LAK on r²SCAN geometries predicts that an O atom (bonded to 1 In and 3 Zn; 3.69 Å from the defect) at interstitial H (charge -1; as a hydroxyl; nearest metals Zn at 2.4 Å, Zn at 2.4 Å, Zn at 2.7 Å, Zn at 2.7 Å and Zn at 3.0 Å) in amorphous indium zinc oxide with an atomic In:Zn ratio of 1:5 (remark: such values missed their lab check; a learned potential made the glass; it may ionize in a larger cell; metals trap two of the electrons, and in HSE06 such forms are almost never as stable as charge +1; includes a lasting rearrangement of the glass) has a quadrupole coupling C_Q of ¹⁷O of 3.43 MHz.